{"formula": "CuCoSi₂(100) slab", "sg": "Pmn2₁, #31", "case": "10.2 Å film", "xc": "PBEsol", "surface energy [J/m2]": 2.0}